DFT results

TASK gives Ag<sub>2</sub>TeO<sub>3</sub> (space group P2<sub>1</sub>/c) a calculated band gap of 2.74 eV. HSE06 gives ZnBeTe2 (space group P-4m2) a calculated band gap of 2.54 eV. G0W0 with spin-orbit coupling gives Li<sub>2</sub>MgGeS<sub>4</sub> (space group I-4) a calculated band gap of 4.99 eV. HSE06+D3 predicts that DySbTe<sub>3</sub> (space group R3m) (remark: 4f levels left out) has a calculated band gap of 0.78 eV.